Simulation summary

According to scalar-relativistic ωB97M-V, an isolated system of one neutral molybdenum atom and one neutral silver atom (lowest state found, E(AB) − E(A) − E(B)) (remark: not checked against measurements) has a V(r = 0.7 Å) of 961.0 eV, a V(r = 0.8 Å) of 561.0 eV, a V(r = 0.9 Å) of 334.2 eV, a V(r = 1 Å) of 205.6 eV, a V(r = 1.1 Å) of 130.0 eV and a V(r = 1.2 Å) of 83.69 eV. According to scalar-relativistic ωB97M-V, an isolated pair of neutral F and Xe atoms (lowest electronic state found, head-on collision, by centre-of-mass energy) (remark: not checked against measurements) has a distance of closest approach at 1000 eV of 0.4917 angstrom and a distance of closest approach at 3000 eV of 0.3238 angstrom. At the HSE level, an As$_{Mo}$ center in 2H-MoSe$_2$ [P6$_3$/mmc] (chemical potentials referenced to the elemental phases) (remark: a hybrid suits this metal reservoir poorly; not checked against measurements) shows an E$_{form}$ (E$_F$ at midgap) of 4.85 eV, a stable charge state q at midgap E$_F$ of -1 e, a defect formation energy at the valence band maximum (q = 0) of 4.96 eV and a defect formation energy at the valence band maximum (q = -1) of 5.56 eV. At the r2SCAN+rVV10//rev-vdW-DF2 level, the CH$_3$CO/Ir(211) adsorption system (remark: the same calculation in rev-vdW-DF2 missed its lab check) shows a formation energy taking CH$_4$(g), H$_2$O(g) and H$_2$(g) as reference states of 0.93 eV. At the r2SCAN+rVV10 level, an F atom (bonded to W, and to Zn of the surface) of intact adsorbed WF6 on clean amorphous InGaZnO$_4$ surface (adsorption density 0.86 nm⁻²) (remark: one small patch, and a learned potential made the glass; partly dissociated, with a bond stretched by over 18%; a bond of the surface opens) shows a d(F–W) of 2.05 angstrom, a distance from adsorbate F to the bonded surface Zn atom of 2.19 angstrom and a vertical distance above the highest heavy atom of the adsorbate-free surface of -0.5 angstrom. At the rev-vdW-DF2 level, the C$_2$H$_4$/Ru(10$\bar{1}$5) adsorption system shows a closest C(ads)–Ru(surf) contact of 2.13 angstrom, a r$_{max}$(C–H), adsorbate-internal bonds of 1.14 angstrom and a C-C bond length of the adsorbed species of 1.44 angstrom. According to r2SCAN-D4//ωB97X-D3(BJ), the gas-phase dissociative electron attachment e⁻ + CHCl → CCl + H⁻ (remark: not checked against measurements; a ground state's spin is unsure) has a reaction threshold energy from thermochemistry at 0 K of 2.67 eV. According to r²SCAN, interstitial H next to interstitial H in wurtzite GaN [P63mc] (charge 0, C3v symmetry) has a d(H–H) at the defect of 0.728 angstrom and a total spin moment m$_{spin}$ of 0 μB. At the r²SCAN level, the Σ9 (221)[1-10] symmetric tilt grain boundary in diamond-cubic C (remark: not checked against measurements) shows an ideal work of separation of 7.58 J/m². According to r²SCAN, a stack of monoclinic HfO2(010) between Mo(110) electrodes (remark: one small model of the interface) has a Bader electrons gained by the electrode per unit interface area of -1.88 per nm². According to optB86b-vdW on r2SCAN geometries, Cu diffusion via vacancies in MoSi$_2$ [I4/mmm] (substituting for Mo, as a complex with a vacant Mo site) (remark: not checked against measurements; an upper bound; activation energies built on it missed their lab check) has a migration energy in the (001) plane of 5.90 eV, an upper bound on the migration barrier for three-dimensional diffusion of 6.43 eV and a peak energy of the highest impurity–vacancy exchange step, measured from the most strongly bound impurity–vacancy pair of 2.41 eV. At the r2SCAN ΔSCF level, an O atom (neighbours Ga at 1.86 Å (which has 4 O), Zn at 2.01 Å (4 O), Zn at 2.01 Å (4 O), Zn at 2.18 Å (4 O); 2.73 Å from the defect) at an O vacancy (charge +2; the missing O was bonded to 4 Zn; nearest metals Zn at 2.1 Å, Zn at 2.4 Å, Zn at 2.5 Å, Zn at 2.9 Å and Ga at 3.0 Å) in amorphous ternary oxide containing gallium and zinc in a mole ratio of 1 to 2 (remark: not checked against measurements; a learned potential made the glass; includes a lasting rearrangement of the glass; without the cell's charged background, about 0.2 eV higher per unit of positive charge) shows an O 1s binding energy relative to the average for oxygen in the defect-free film of 0.24 eV. According to transition-state theory on HSE06-D3(BJ)//r2SCAN+rVV10, Mo(CO)6 adsorbed on a full inhibitor layer of trichloro(propyl)silane (bound by Si(nPr)Cl3 + H* → SiC3H7Cl2* + HCl; 2.7 per nm²) on a-Al$_2$O$_3$ with an OH site density of 7.2 sites/nm² (cell footprint 1.11 nm², gas pressure set to 10 Pa) (remark: not checked against measurements; one patch of a glass that a learned potential made; the slab has a lower form; with estimated vibrations) has a base-10 logarithm of the equilibrium fractional coverage of the intact adsorbate at 250 °C, without reactions of -5.8. According to HSE06+D3(BJ), a Se vacancy with added 2 F near the interface of amorphous HfO2 on monolayer WSe2 (located in the single layer of WSe$_2$, 1.6 Å off interface #1) (remark: one site in one model) has a total spin magnetization in charge state -2 of 0.00 μB. At the r2SCAN-D4/SMD//B3LYP-D4 level, the reaction H$_2$O$_2$ + GaCl$_2$(AsH$_2$)(H$_2$O) → H$_2$O + GaCl$_2$(OAsH$_2$)(H$_2$O) in aqueous solution (1 M undissociated species in pure water, implicit solvent only) (remark: checked against only a few measurements) shows a free energy of reaction ΔG$_r$ (T = 25 °C) of -302.0 kJ mol⁻¹. At the r2SCAN+rVV10 level, the band of the O-H stretch of hydrogen-bonded OH bonded to Si (the lower in wavenumber of 2 such; one mode per cell) at the reacting site before the step O-SiHCl2* + H2O → O-SiHCl(OH)* + HCl (earlier: SiHCl3 binds at O-H and loses Cl as HCl) on a-SiO$_2$ terminated by OH at an areal density of 4.1 nm⁻² (in-plane cell area of 1.5 nm²) (remark: one small patch, and a learned potential made the glass) shows an average bond length for the stretching mode of 0.979 angstrom, a bond-projected interatomic force constant in Cartesian coordinates of 40.6 eV/Å² and a d(H···O) of 1.68 angstrom. At the CCSD(T)//PBE0-D3(BJ) level, the gas-phase reaction [ZnHMe]2 → 2 ZnHMe (remark: not checked against measurements) shows a heat of dissociation at 298 K of 43.2 kJ mol⁻¹. According to scalar-relativistic r2SCAN, an isolated pair of neutral Y and La atoms (lowest electronic state found, spin-unrestricted) has an expectation value of the S² operator with the atoms 2.4 Å apart of 0.02. According to RPBE//rev-vdW-DF2, the reaction Ti(CH3CH(CH3)O)(CH3C(CH3)O)* → Ti(CH3CH(CH3)O)* + CH3C(CH3)O* on Si-terminated C49-TiSi2(021) (axes a < c < b) (remark: this method puts whole depositions too far uphill; the surface itself rearranges) has a reaction energy at infinite separation of the adsorbed species of 0.38 eV. According to r²SCAN, an N dangling bond (back-bonded to two Si atoms) with added H near the Si$_3$N$_4$/Si(001) interface (z = 0.4 Å into amorphous Si$_3$N$_4$, with z = 0 at interface 1) (remark: one site in one model; shallow levels aren't counted; a lower structure may be missing) has a single stable charge state over the full range of E$_F$ in the Si gap of 0.00 e. At the r²SCAN level, a suspended (100)-oriented film, 3.08 nm in thickness, of Ag [Fm$\bar{3}$m] (15-layer slab at 300 K, current in the [001] direction) (remark: not checked against measurements) shows a ballistic-limit G/W of 32.7 G₀/nm, a ballistic electrical conductance divided by cross-section area of 0.823 ×10¹⁵ S/m², a ratio of ballistic conductance per cross-sectional area to that of the bulk of 0.961 and a conductivity normalised by its bulk value at the same constant τ of 0.917. According to LAK, Cl on O's site in a stack of amorphous HfO2 between Pt(111) electrodes (2.1 Å from the electrode's outer plane at interface 1, at a site bonded to 2 Hf + 1 Pt, 9.9×10¹³ per cm²) (remark: one site in one model; includes another atom's leaving its site; includes a wider rearrangement of the stack; run without spin; not checked against measurements) has an E$_f$ at the electrode's E$_F$ (Cl$_2$ and O$_2$ molecule references) of 2.28 eV. According to r2SCAN+rVV10, the band of the antisymmetric N-H stretch of hydrogen-bonded NH2 bonded to Hf and Si (one mode per cell) at the reacting site before the step N-HfCl3* + NH3 → N-HfCl2(NH2)* + HCl (earlier: HfCl4 binds at N-H and loses Cl as HCl) on β-Si3N4(0001) with 6.0 NH2 and 6.0 NH per nm² (1.5 nm² cell) (remark: such values missed their lab check in r2SCAN+rVV10) has a harm. freq. of 3468 cm^-1 and a harmonic vibrational frequency upon H-to-D isotopic substitution of 2549 cm^-1. At the r2SCAN+rVV10 level, AlEt3 adsorbed on bare θ-TaN(0001), ending in Ta (molecular adsorbate, areal density 1.12 nm⁻²) (remark: the surface is metastable, as it has a lower form; some Bader basins are ill defined) shows an adsorbate net charge from Bader analysis of -0.61 e.